Simulation summary

DFT (PBEsol) run on ordered Sr2Sb0.5As0.5 in P4/mmm finished: formation enthalpy = -0.86 eV atom⁻¹